Calculated properties

We ran r²SCAN+rVV10 on HgSn3SbP [P21/m] and found that its C11 is 58.3 GPa, its C12 is 24.5 GPa, its C13 is 29.4 GPa, its C22 is 69.6 GPa, its C23 is 19.9 GPa and its C33 is 64.8 GPa.
We ran r²SCAN on Gd3Y13O24 [C2, no. 5] and found that its C44 is 73.3 GPa, its C55 is 53.9 GPa, its C66 is 71.9 GPa, its C15 is 0.3 GPa, its C25 is 0.1 GPa and its C35 is 0.3 GPa.
We ran r²SCAN on NbPd4Cu [C2/m, no. 12] and found that its C11 is 245 GPa, its C12 is 177 GPa, its C13 is 122 GPa, its C22 is 250 GPa, its C23 is 176 GPa and its C33 is 281 GPa.
When Y6In2O [Fm-3m, no. 225] is calculated with r²SCAN, the C11 is 95.2 GPa, the C12 is 50.4 GPa and the C44 is 41.1 GPa.